First-principles data

Al4Cu(10-11) [R-3m, No. 166], 12.1 Å film by LDA -> WF 4.40 eV
NbTiHf2N4(11-20) [R3m, No. 160], 6.2 Å film by HSE06 -> WF 3.22 eV
Al2Pd3Hf(10-10) [P-3m1, No. 164], 11.5 Å film by HSE06 -> WF 3.67 eV
AuCu5Sn6 [R-3], (11-20) surface, 10.8 Å film by r²SCAN -> WF 4.49 eV
Zr2Pt3Si4 [Cmce], (110) surface, 5.1 Å film by PBEsol -> WF 4.60 eV
ZnRuMnV(110) [F-43m, No. 216], 4.2 Å film by r²SCAN (remark: doubtful) -> WF 4.65 eV
Ag5MgSr(100) [I-4m2, No. 119], 3.6 Å film by HISS -> WF 4.13 eV
TaHf3Se4Te4 [Cm, No. 8], atomically thin sheet, 2 layers by LDA -> WF 5.06 eV
Au2PdTi(100) [Pmmn, No. 59], 7.0 Å film by r²SCAN -> WF 4.76 eV
Zn4Al [R-3m], (10-11) surface, 9.6 Å film by LDA -> WF 4.35 eV
Ca4S3(11-20) [R-3m, No. 166], 9.9 Å film by LDA -> WF 2.11 eV
In5Au3Sb(010) [Imm2, No. 44], 7.0 Å film by BEEF-vdW -> WF 4.14 eV
Ru3Cr(100) [Imm2, No. 44], 5.3 Å film by r²SCAN (remark: doubtful: a missing or small moment may come from starting with too little spin, or none) -> WF 4.52 eV
Hf5Fe4Zn [P4/mmm], (101) surface, 12.2 Å film by r²SCAN -> WF 3.98 eV
IrV5(100) [Cmmm, No. 65], 4.3 Å film by r²SCAN+rVV10 -> WF 4.75 eV
Al8Au(100) [I4/mmm, No. 139], 8.5 Å film by HSE06 -> WF 3.86 eV